Compound & Space group & Method & Electronic permittivity by r2SCAN \\
\hline
Li$_{2}$InAlSi$_{2}$ & I$\bar{4}$2d, #122 & r²SCAN & 14.90 \\
NaTaS$_{2}$ & P$\bar{6}$m2, #187 & r²SCAN & 10.06 \\
Cs$_{2}$LiVO$_{4}$ & I$\bar{4}$, #82 & r²SCAN & 3.12 \\
Zn15In2P12 & C2/c & r²SCAN & 11.79 \\